| Formula | Case | Theory | Remark | Average bond length of 2-fold cation-coordinated H2O at the termination with the lower vacuum level [Å] | Average Bader charge of H2O bonded to 2 cations on the surface with the lower vacuum level [e] |
|---|---|---|---|---|---|
| free-standing (001) slab of tetragonal (P42/nmc) ZrO2 with 2 cation layers | top and bottom surfaces each with 2 H2O added per 26 Å², Miller indices of the 3.6 × 3.6 × 5.2 Å cell | r²SCAN+rVV10 | not checked against measurements; it may have no barrier to the lower form; sensitive to the arrangement of H; only metastable | 2.40 | 0.00 |